- Cu/Ru(0001) under −1.5% strain at 230 °C and 3 Pa: VASP (RPBE) lowest exchange energy with the second layer 1.30 eV, barrier of O + H 1.02 eV, log10 of the cleaning time in seconds 0.99
- KBaBN$_{2}$ (space group #63): DFT-PBE volume 19 Å³ per atom
- CaLa$_{2}$PtGe$_{2}$ (space group #12): DFT-r2SCAN density 6.97 g/cm³, energy above competing phases 73 meV/atom, cohesive energy 4.87 eV/atom, states at Fermi level 0.65 per eV per atom
- layer of Pd$_{3}$Ag on the (111) face of iridium (strain −0.5%, temperature 180 °C): our DFT code (PBE) lowest exchange energy with the second layer 1.11 eV, CO adsorption energy -1.46 eV, M-CO stretch of atop CO 438 cm⁻¹, C-O stretch of atop CO 2052 cm⁻¹